Calculated properties

* TbMnSi2 (Cmcm), partner: Al(001), face: (0 1 0): r2SCAN meta-GGA W_adh with Al(001) (DFT, r²SCAN) 1.68 J m⁻², wetting ratio with the aluminum (001) surface calculated using the r²SCAN meta-GGA 0.783
* InZr2Sc (I4/mmm): r2SCAN meta-GGA W_adh with Al(001) (DFT, r²SCAN) 3.23 J m⁻², wetting ratio with the aluminum (001) surface calculated using the r²SCAN meta-GGA 1.507